Computed values

Q: What does r²SCAN give for orthorhombic SrRh₂B₂ in Fddd?
A: The specific surface energy of the easiest face in its most favourable termination is 1.06 J m-2 and the work function Φ for the most stable facet and termination is 2.36 eV.

Q: What does r²SCAN give for tetragonal Gd₂Pt₂Cd in P4/mbm?
A: The specific surface energy of the easiest face in its most favourable termination is 0.97 J m-2 and the work function Φ for the most stable facet and termination is 3.61 eV.

Q: What does r²SCAN give for orthorhombic YMn₂GeC in Cmcm?
A: The specific surface energy of the easiest face in its most favourable termination is 1.36 J m-2.

Q: What does r2SCAN+rVV10 give for tetragonal Hf₃Te in I4̄?
A: The specific surface energy of the easiest face in its most favourable termination is 1.04 J m-2 and the work function Φ for the most stable facet and termination is 3.98 eV.

Q: What does r²SCAN give for orthorhombic UPt in Cmcm?
A: The specific surface energy of the easiest face in its most favourable termination is 1.10 J m-2 and the work function Φ for the most stable facet and termination is 3.62 eV.

Task: estimate the r2SCAN+rVV10 result for trigonal La₃Sb₂S in P3̄m1.
Answer: specific surface energy of the easiest face in its most favourable termination 0.67 J m-2 and work function Φ for the most stable facet and termination 3.22 eV

Task: estimate the r2SCAN+rVV10 result for orthorhombic Ba₂BiSb₂ in Immm.
Answer: specific surface energy of the easiest face in its most favourable termination 0.46 J m-2 and work function Φ for the most stable facet and termination 3.22 eV

Task: estimate the r²SCAN result for tetragonal Ta₅W₄ in I4/mmm.
Answer: specific surface energy of the easiest face in its most favourable termination 2.84 J m-2 and work function Φ for the most stable facet and termination 3.97 eV

Task: estimate the r²SCAN result for monoclinic Hf₃CuGa₃ in C2/m.
Answer: specific surface energy of the easiest face in its most favourable termination 1.66 J m-2

Q: What does r²SCAN give for orthorhombic Ta₆Nb₅Rh in Immm?
A: The specific surface energy of the easiest face in its most favourable termination is 2.17 J m-2 and the work function Φ for the most stable facet and termination is 4.62 eV.

Q: What does r²SCAN give for hexagonal Zr₂CdN in P6₃/mmc?
A: The specific surface energy of the easiest face in its most favourable termination is 0.91 J m-2 and the work function Φ for the most stable facet and termination is 4.31 eV.

Q: What does r²SCAN give for orthorhombic Nb₃BeC in Cmcm?
A: The specific surface energy of the easiest face in its most favourable termination is 2.56 J m-2.

Q: What does r²SCAN give for orthorhombic HfZrAs in Pnnm?
A: The specific surface energy of the easiest face in its most favourable termination is 1.42 J m-2 and the work function Φ for the most stable facet and termination is 3.97 eV.

Q: What does r²SCAN give for Pt4Ge in Cmmm?
A: The specific surface energy of the easiest face in its most favourable termination is 1.09 J m-2 and the work function Φ for the most stable facet and termination is 4.62 eV.

Task: estimate the r²SCAN result for cubic Rh₂ZnGe in Fm3̄m.
Answer: specific surface energy of the easiest face in its most favourable termination 1.21 J m-2 and work function Φ for the most stable facet and termination 4.92 eV

Q: What does optB88-vdW give for SnSb4Se4 in P-3m1?
A: The specific surface energy of the easiest face in its most favourable termination is 0.19 J m-2 and the work function Φ for the most stable facet and termination is 5.15 eV.

Task: estimate the r²SCAN result for rock-salt ScSb in Fm-3m.
Answer: specific surface energy of the easiest face in its most favourable termination 0.59 J m-2 and work function Φ for the most stable facet and termination 4.28 eV

Task: estimate the r²SCAN result for monoclinic MgSc₅N₆ in C2/m.
Answer: specific surface energy of the easiest face in its most favourable termination 1.17 J m-2 and work function Φ for the most stable facet and termination 3.64 eV

Task: estimate the r²SCAN result for BiSc6Se5 in C2/m.
Answer: specific surface energy of the easiest face in its most favourable termination 0.42 J m-2 and work function Φ for the most stable facet and termination 3.39 eV

Q: What does r²SCAN give for tetragonal CaYIn₆ in P4/mmm?
A: The specific surface energy of the easiest face in its most favourable termination is 0.39 J m-2 and the work function Φ for the most stable facet and termination is 4.15 eV.

Task: estimate the r2SCAN+rVV10 result for orthorhombic Y₃Sb₂Se in Immm.
Answer: specific surface energy of the easiest face in its most favourable termination 0.73 J m-2 and work function Φ for the most stable facet and termination 3.20 eV

Task: estimate the r²SCAN result for cubic Sc₃MgN in Pm3̄m.
Answer: specific surface energy of the easiest face in its most favourable termination 1.04 J m-2 and work function Φ for the most stable facet and termination 3.14 eV